{"compound": "trigonal ReMo3S7Se", "space_group": "P3m1, #156", "system": "(0001)-plane biaxial strain: -1%", "method": "PBE+D3(BJ)", "total magnetic moment per atom [Bohr magnetons per atom]": 0.01}